| compound | space group | case | theory | remark | result |
|---|---|---|---|---|---|
| neutral Si atom interacting with a neutral Br atom in vacuum | - | lowest-lying state found, classical elastic scattering, repulsive part of the interaction, vs. relative kinetic energy | scalar-relativistic CCSD(T) | not checked against measurements | momentum-transfer cross section at 100 eV 3.68 Å²; momentum-transfer cross section at 300 eV 2.06 Å²; momentum-transfer cross section at 1000 eV 1.02 Å²; momentum-transfer cross section at 3000 eV 0.470 Å² |
| (2×1)-reconstructed Si(100) carrying one Cl on every dimer atom | - | etch step (*Si)SiCl3 + *Si-Cl → *Si-*Si + SiCl4(g), where the two that stay were already bonded before the step (SiCl4 leaving, with a neighbour's Cl; once the site has reacted with 2 HCl), simulation cell with a 1.18 nm² cross-section parallel to the surface | transition-state theory on HSE06-D3(BJ)//r2SCAN+rVV10 | r2SCAN+rVV10 missed its lab check on barriers; includes the strain of a crowded layer | base-10 logarithm of the rate constant over the barrier, in s⁻¹, at 25 °C -12.7; base-10 logarithm of the rate constant over the barrier, in s⁻¹, at 250 °C -1.4; base-10 logarithm of the rate constant over the barrier, in s⁻¹, at 600 °C 4.6 |
| Mo(110)-(2×1) with 0.5 ML of O in threefold hollow sites | - | surface O atom (bonded to 3 Mo, and to Hf of the adsorbate; 0.2 Å above the adsorbate-free surface's top heavy atom; one of 2 alike) beside reacted HfCl4 (split into Cl3Hf (on Mo and O) and Cl (on Mo)), adsorption density 0.89 nm⁻² | r2SCAN ΔSCF on r2SCAN+rVV10 geometries | its lab check passed, but had no case like this; other products may be lower | O 1s core-level binding energy relative to EF (calibrated against one experimental peak) 530.92 eV |
| gaseous ReO2H | - | name: hydridodioxorhenium | CCSD(T)//ωB97X-D3(BJ) | not checked against measurements; a ground state's spin is unsure; spin-contaminated | IE_v 10.26 eV |
| clean W(110) | - | bis(ethylbenzene)molybdenum adsorbed on a full inhibitor layer of butylphosphonic acid (bound by BuPO3H2 → PC4H10O3* + ½ H2; 5.4 per nm²), less one molecule per cell,, at a gas pressure of 10 Pa, in a 1.48 nm² simulation cell | transition-state theory on r2SCAN+rVV10 | not checked against measurements; the reference layer relaxed to a lower form; with estimated vibrations | log10(θ) at adsorption-desorption equilibrium for the intact molecule, 250 °C, reactions ignored -9.5 |
| reaction Al(Me-amd)(CH3)2* → Al(Me-amd)(CH3)* + CH3* on Al-terminated θ-CuAl2(001) | - | Me-amd: N,N'-dimethylacetamidinate | optB88-vdW//rev-vdW-DF2 | this method puts whole depositions too far uphill | ΔE_rxn (species adsorbed separately) -0.13 eV |
| an isolated pair of neutral In and Tl atoms | - | lowest electronic state found, relative to the separate atoms | scalar-relativistic ωB97M-V | not checked against measurements | pair potential V(r) at r = 0.9 Å 528.7 eV; pair potential V(r) at r = 1 Å 338.0 eV; pair potential V(r) at r = 1.1 Å 221.1 eV |
| perovskite SrTiO3 with 6 Sn for Ti in 8 formula units | - | one quasi-random cell, stress-free, space group P21, pseudocubic axes a ≤ b ≤ c | DFT (PBEsol) | the same calculation in r2SCAN+rVV10 missed its lab check; omits the quantum motion that keeps real SrTiO3 non-polar | frequency of the soft mode polarized along a 112 1/cm; b-axis soft-mode frequency 129 1/cm; soft-mode frequency along the c axis 143 1/cm; fraction of the a-axis ionic permittivity due to the soft mode 0.12; fraction of the b-axis ionic permittivity due to the soft mode 0.10; soft-mode dielectric strength normalised to the sum over all polar phonons (E ∥ c) 0.18 |
| Ru(0001), with a quarter layer of O in hcp hollows (2×2), after adsorbing 15.9 F per nm² | - | reaction F(g) → F(surface), 1.01 nm² cell | rev-vdW-DF2//r2SCAN+rVV10 | r2SCAN+rVV10 missed its lab check; a rebuilt layer, which a real surface needn't reach | mean reaction energy between zero coverage and this coverage -3.53 eV |
| AuMg3 | P-3c1 | geometry optimized at the r²SCAN level | r2SCAN meta-GGA | - | ⟨vF⟩ 9.65 ×10⁵ m/s |
| beta-Ga2O3 | C2/m | (Be_Ga–S_O) defect complex, q = +3, 6-coordinate Ga and 4-coordinate O sites, point group C1 (approximately Cs) | r2SCAN meta-GGA | the structure may be metastable in r2SCAN | ⟨d(S–O)⟩ over 2 O neighbors of the defect S 1.579 Å; shortest Be–O bond length at the defect 1.578 Å; net spin magnetic moment 0 μB |
| wz-AlN:Ga,Y with 16.7% Ga and 16.7% Y as percentages of all cation sites | - | unstressed, disorder represented by a single Al32Ga8Y8N48 quasirandom cell | r2SCAN+rVV10 | - | κ⊥ (static, perpendicular to c, fixed strain) 9.52; static dielectric constant along c at fixed strain 11.47 |
| amorphous In-Ga-Zn oxide (In:Ga:Zn = 1:1:4) | - | O atom (bonded to 1 In and 2 Zn at 1.90 to 2.10 Å), defect-free, quenched sample 1 | LAK on r2SCAN geometries | such values missed their lab check; a learned potential made the glass | NQCC C_Q for ¹⁷O 3.28 MHz |
| SiH3O⁻ formation from SiCl(OSiH3) by gas-phase DEA with loss of neutral SiCl | - | - | B2GP-PLYP-D3(BJ)//ωB97X-D3(BJ) | not checked against measurements | thermodynamic threshold energy at 0 K 2.32 eV |
| reaction 3 [AlCl3]2(g) + 1/2 [ScI3]2(g) + 6 H2(g) → Al3Sc(s) + 3 AlCl2I(g) + 12 HCl(g) | - | - | optB88-vdW//rev-vdW-DF2 | this method missed its lab check, putting depositions too far uphill | ZPE-uncorrected reaction energy (electronic energies only) 17.33 eV; Gibbs reaction energy at 200 °C, all gases at 1 bar each 13.11 eV; Gibbs reaction energy at 300 °C, all gases at 1 bar each 12.26 eV; Gibbs reaction energy at 400 °C, all gases at 1 bar each 11.43 eV |
| neutral He atom interacting with a neutral Fe atom in vacuum | - | lowest state found, referenced to the free atoms | scalar-relativistic r2SCAN | not checked against measurements | pair potential V(r) at r = 1.2 Å 4.091 eV; pair potential V(r) at r = 1.3 Å 2.844 eV; pair potential V(r) at r = 1.4 Å 1.908 eV; pair potential V(r) at r = 1.5 Å 1.346 eV; pair potential V(r) at r = 1.6 Å 1.003 eV; pair potential V(r) at r = 1.8 Å 0.585 eV |
| NiSi2 | - | B step (close-packed, with a triangular microfacet) on the (111) surface, fluorite structure, unreconstructed, terrace ending in a whole Si-Ni-Si layer, one layer high, from the vicinal (331) surface with terraces 7.7 Å wide, second lowest-energy edge termination in PBEsol at midway chemical potentials, whose least coordinated atom is Ni with 4 neighbours, with 1 fewer Si atom per period than the crystal and its terraces would have, for the Ni atom with 4 neighbours within 2.80 Å | DFT (PBEsol) | - | displacement u⊥ from the bulk lattice site (normal to the vicinal plane, positive outwards) -0.19 Å; average relative bond-length change Δd/d_bulk -3.3 %; εd − EF (occupied states only) -2.09 eV |
| amorphous SiO2 with 4.1×10¹⁴ OH/cm² | - | reaction O-[C3H9Si]* + SiH(NMe2)3 → O-SiH(NMe2)2* + [C3H9Si]NMe2 (SiH(NMe2)3 = tris(dimethylamino)silane) at a full inhibitor layer of (dimethylamino)trimethylsilane (bound by SiMe3(NMe2) + H* → SiC3H9* + C2H7N; 2.8 per nm²), less one molecule per cell,, cell footprint 1.45 nm² | HSE06-D3(BJ)//r2SCAN+rVV10 | not checked against measurements; one patch of a glass that a learned potential made; the slab has a lower form | ΔE‡ relative to the separated reactants 1.80 eV; activation energy from the adsorbed state 2.57 eV; final-state energy with products adsorbed, relative to reactants at infinite separation -0.33 eV; reaction energy to the fully separated products, referenced to the separated reactants 0.09 eV |
| amorphous In-Ga-Zn oxide (In:Ga:Zn = 1:3:2) | - | mean spectrum of 8 random O atoms, defect-free, quenched sample 1, 1 eV broadening, energy scale calibrated to ZnO's measured peak | r2SCAN with half a core hole | not checked against measurements; a learned potential made the glass | X-ray absorption cross-section σ at O K-edge peak 1 of 2 1.09 Mb; O K-edge XAS peak cross-section (peak 2 of 2) 0.76 Mb |
| amorphous InGaZnO4 | - | O atom (bonded to 2 In and 2 Zn; to 2 In and 1 Zn without the defect; 3.18 Å from the defect) at interstitial H (charge +1; as a hydroxyl; nearest metals Zn at 2.3 Å, Zn at 2.3 Å, Zn at 2.5 Å, In at 2.6 Å and Ga at 2.9 Å) | HSE06 on r2SCAN geometries | such values missed their lab check; a learned potential made the glass | NQCC C_Q for ¹⁷O 3.18 MHz |
| 4H-CSi | - | (C_Si–O_C) defect complex, 4H, q = +2, Cs symmetry | HSE06 at r2SCAN's lattice | - | interatomic distance d_C–C from the defect C, averaged over 3 adjacent C atoms 1.520 Å; ⟨d(O–Si)⟩ over 3 Si neighbors of the defect O 1.840 Å |
| [Al(OH)4]- in aqueous media | - | tetrahedral geometry, singlet state | B3LYP-D4/C-PCM with no outer waters | - | length of the shortest Al–OH bond 1.768 Å; largest Al–O(hydroxido) bond distance 1.773 Å |
| an isolated pair of neutral Mg and K atoms | - | lowest electronic state found, head-on collision, by centre-of-mass energy | scalar-relativistic Hartree-Fock | not checked against measurements | apsis of the collision at 1000 eV 0.4159 Å; apsis of the collision at 3000 eV 0.2516 Å |
| α-Al2O3 | R-3c | (F_O–Vac_Al) defect complex, charge -1, spin 1/2, about C1 symmetry, nucleus: Al with 6 O at 1.75 to 2.08 Å, 1.94 Å from the atom with the most spin | DD-PBE0 on HSE06 geometries | the isotropic part lacks core polarization | a_iso(²⁷Al) -15.4 MHz; ²⁷Al dipolar hyperfine coupling b (A∥ = a_iso + 2b) 1.33 MHz |